CuInO4Sn in Imma, No. 74 by r²SCAN -> density of states N(E) averaged over approximately EF ± 0.4 eV 0.839 states/eV per atom
Mo9Ta2Ti in Immm, No. 71, constrained to the Hf2TiMo9 lattice by HSE -> density of states N(E) averaged over approximately EF ± 0.4 eV 0.453 states/eV per atom
Co4CuSe8 in F-43m, No. 216 by r²SCAN -> density of states N(E) averaged over approximately EF ± 0.4 eV 0.506 states/eV per atom
C2N5Ti6Zr in Cm, No. 8, [010] axis strained uniaxially by -3% by GGA-PBEsol -> density of states N(E) averaged over approximately EF ± 0.4 eV 0.329 states/eV per atom, energy relative to the unstrained structure 18.03 meV per atom, axial stress under uniaxial loading (tensile positive) -20.56 GPa
Fe4CoNi15 in P4/mmm, at 3 GPa by GGA-PBEsol -> density of states N(E) averaged over approximately EF ± 0.4 eV 0.983 states/eV per atom, spin polarization near EF -63.71 %, largest single-site spin moment (m_max) 2.853 μ_B
PtRuTa2 in Cmmm, No. 65, constrained to the V2RuPt lattice by OFR2 -> density of states N(E) averaged over approximately EF ± 0.4 eV 0.508 states/eV per atom
germanium diselenide in Pbcn, No. 60 by rSCAN -> density of states N(E) averaged over approximately EF ± 0.4 eV 0.131 states/eV per atom
AgAu5In4Sb4 in P-1, +1% biaxial strain in the (100) plane by r²SCAN -> density of states N(E) averaged over approximately EF ± 0.4 eV 0.370 states/eV per atom, energy relative to the unstrained structure 1.408 meV per atom, direction-averaged in-plane stress σip (positive for tension) 0.910 GPa
Zr8Cu2AsP in P4/m, at 20 GPa by r²SCAN -> density of states N(E) averaged over approximately EF ± 0.4 eV 0.717 states/eV per atom
MnFe7B8 in Cm by SCAN+rVV10 -> density of states N(E) averaged over approximately EF ± 0.4 eV 0.566 states/eV per atom, spin polarization near EF -30.52 %, largest single-site spin moment (m_max) 2.198 μ_B
cerium disilicide in I4_1/amd, No. 141 by LDA (remark: doubtful: the average over energy may be far from the value at the Fermi level itself, and can even change the other way) -> density of states N(E) averaged over approximately EF ± 0.4 eV 2.073 states/eV per atom
MnCo3Ni12 in P4/mmm by HISS -> density of states N(E) averaged over approximately EF ± 0.4 eV 0.284 states/eV per atom, spin polarization near EF -33.95 %, largest single-site spin moment (m_max) 3.988 μ_B
Co2Mn3Ni2Pt in Fmm2, No. 42, under biaxial strain of +2.4% in the (001) plane by HSEsol (remark: doubtful: the run may have ended in a false, metastable or unconverged electronic or spin state) -> density of states N(E) averaged over approximately EF ± 0.4 eV 0.347 states/eV per atom, largest single-site spin moment (m_max) 3.983 μ_B
VCuTe2 in P21/m, spins up-down-up-down by r²SCAN -> density of states N(E) averaged over approximately EF ± 0.4 eV 0.616 states/eV per atom, largest single-site spin moment (m_max) 1.998 μ_B, E − E(FM start) 178.9 meV per V atom
CoGe2IrTa2 in Pmc2_1, No. 26 by r2SCAN-L (remark: doubtful: the average over energy may be far from the value at the Fermi level itself, and can even change the other way) -> density of states N(E) averaged over approximately EF ± 0.4 eV 0.432 states/eV per atom
AgCsS3U in Cmcm, No. 63 by r2SCAN+SOC -> density of states N(E) averaged over approximately EF ± 0.4 eV 0.347 states/eV per atom, largest single-site spin moment (m_max) 1.965 μ_B, largest magnitude of the atomic orbital moment μL 0.980 μ_B
FeGeSc in I4/mmm, No. 139, spin polarisation off by GGA-PBEsol -> density of states N(E) averaged over approximately EF ± 0.4 eV 0.624 states/eV per atom, energy difference E − E(FM start) 1.02 meV per Fe atom
GeSc4Se3 in P2/c, No. 13 by r²SCAN -> density of states N(E) averaged over approximately EF ± 0.4 eV 0.426 states/eV per atom, total energy with respect to the I4/mmm-ordered phase 1.451 meV per atom
Pd2Si in I4/mmm, No. 139 by WC -> density of states N(E) averaged over approximately EF ± 0.4 eV 0.341 states/eV per atom
Mo3S2Te6Ti in P3m1, No. 156 by MS-PBEl -> density of states N(E) averaged over approximately EF ± 0.4 eV 0.281 states/eV per atom
Pt2Se10Sn2Ti in C2/m, No. 12 by OFR2 -> density of states N(E) averaged over approximately EF ± 0.4 eV 0.175 states/eV per atom
Si3Y4 in I-43d, No. 220, 1.5 GPa by TPSS -> density of states N(E) averaged over approximately EF ± 0.4 eV 0.435 states/eV per atom
Co6NiSn2Ta2 in P3m1, No. 156 by r²SCAN -> density of states N(E) averaged over approximately EF ± 0.4 eV 1.038 states/eV per atom
Nb2Ru3Ti2W in P4mm, No. 99, ordered, space group P4mm, 33% unlike pairs by HSE12s -> density of states N(E) averaged over approximately EF ± 0.4 eV 0.357 states/eV per atom
TiCu3Al8 in C222 by AM05 -> density of states N(E) averaged over approximately EF ± 0.4 eV 0.411 states/eV per atom
GeNb4Si3W2 in Immm, No. 71 by r2SCAN+SOC -> density of states N(E) averaged over approximately EF ± 0.4 eV 0.553 states/eV per atom
MnPt12Zn3 in Im-3m, No. 229 by GGA-PBEsol -> density of states N(E) averaged over approximately EF ± 0.4 eV 0.766 states/eV per atom, spin polarization near EF 10.94 %, Voigt–Reuss–Hill shear modulus 85.79 GPa, E_Hill 230.6 GPa, single-crystal elastic constant C11 324.3 GPa, single-crystal elastic constant C12 207.8 GPa
triiron boride in I-42m, No. 121, under biaxial strain of -3% in the (001) plane by GGA-PBEsol -> density of states N(E) averaged over approximately EF ± 0.4 eV 1.044 states/eV per atom, spin polarization near EF 6.50 %, largest single-site spin moment (m_max) 1.708 μ_B, energy relative to the unstrained structure 26.11 meV per atom, direction-averaged in-plane stress σip (positive for tension) -15.53 GPa
Cu6MoO8 in Pm-3, No. 200, uniaxial strain ∥ [110]: -3.6%, transverse dimensions constant by optB88-vdW -> density of states N(E) averaged over approximately EF ± 0.4 eV 0.716 states/eV per atom
Ta5Nb5Mn2 in Pmm2, Pmm2 order with 34% unlike pairs by r²SCAN -> density of states N(E) averaged over approximately EF ± 0.4 eV 0.981 states/eV per atom, total energy with respect to the Pmmm-ordered phase -2.887 meV per atom
AlIr3Pd3Pt in C2/c, No. 15 by GGA-PBEsol -> density of states N(E) averaged over approximately EF ± 0.4 eV 0.997 states/eV per atom, Voigt–Reuss–Hill shear modulus 109.6 GPa, E_Hill 289.6 GPa, Poisson's ratio from the Hill-averaged bulk and shear moduli 0.321, longitudinal wave velocity of the polycrystalline aggregate 5.046 km s⁻¹, polycrystalline shear wave velocity 2.592 km s⁻¹
HfFeCoSi in P4222 by HLE17 -> density of states N(E) averaged over approximately EF ± 0.4 eV 0.567 states/eV per atom, spin polarization near EF 16.84 %, largest single-site spin moment (m_max) 1.304 μ_B